Within PBEsol, Nb3Co2NiSi3 (space group P3m1, no. 156) (-1% [0001] uniaxial strain) is found to have a reflectance at 589 nm of 52.90 %, a RI at 589 nm of 4.842, an imaginary refractive index (589 nm) of 2.645, a RI at 193 nm of 1.432 and an imaginary refractive index (193 nm) of 2.625.